Calculated properties

initially bare ZrN(100), after adsorbing 4.8 Br per nm², 0.84 nm² cell | r2SCAN+rVV10 | mean Bader charge (added Br bonded to 1 Zr): -0.62 e | mean Br-Zr bond length (added Br bonded to 1 Zr): 2.551 Å
clean Ag(100) surface after uptake of 12.0 F atoms/nm², surface unit cell of 1.33 nm² | r2SCAN+rVV10 (remark: a rebuilt layer, which a real surface needn't reach) | mean Bader charge (added F bonded to 4 Ag, with at least one of those over 0.6 Å above it): -0.72 e | mean F-Ag bond length (added F bonded to 4 Ag, with at least one of those over 0.6 Å above it): 2.330 Å
reconstructed, F-bearing fluorinated monoclinic HfO2(-111) surface with 3.1 HF adsorbed per nm², surface unit cell of 1.31 nm² | r2SCAN+rVV10 (remark: a rebuilt layer, which a real surface needn't reach) | mean Bader charge (added F bonded to 2 Hf): -0.75 e | mean F-Hf bond length (added F bonded to 2 Hf): 2.072 Å
initially bare Ir(100), after adsorbing 0.9 O per nm², 1.18 nm² cell | r2SCAN+rVV10 | mean Bader charge (added O bonded to 2 Ir): -0.78 e | mean O-Ir bond length (added O bonded to 2 Ir): 1.910 Å
GaN(10-10) slab, initially bare, with Cl surface coverage of 4.1 atoms per square nanometre, surface unit cell of 0.99 nm² | r2SCAN+rVV10 | mean Bader charge (added Cl bonded to 1 N): -0.04 e | mean Cl-N bond length (added Cl bonded to 1 N): 1.776 Å
GaAs(110) slab, initially bare, with Br surface coverage of 5.9 atoms per square nanometre, surface unit cell of 1.35 nm² | r2SCAN+rVV10 (remark: a rebuilt layer, which a real surface needn't reach) | mean Bader charge (added Br bonded to 2 Ga): -0.51 e | mean Br-Ga bond length (added Br bonded to 2 Ga): 2.510 Å
AlN(0001) (0.75 ML OH and 0.25 ML H2O filling the Al top sites) + 4.0 HCl adsorbed per nm², surface unit cell of 1.00 nm² | r2SCAN+rVV10 (remark: a rebuilt layer, which a real surface needn't reach; the polar slab has an unscreened field; the starting surface has a lower form) | mean Bader charge (added Cl bonded to 1 Al): -0.83 e | mean Cl-Al bond length (added Cl bonded to 1 Al): 2.170 Å
β-Si3N4(10-10) with 1.5 × 10¹⁴ H atoms/cm² adsorbed on the previously clean surface, surface unit cell of 1.32 nm² | r2SCAN+rVV10 | mean Bader charge (added H bonded to 1 N): 0.45 e | mean H-N bond length (added H bonded to 1 N): 1.019 Å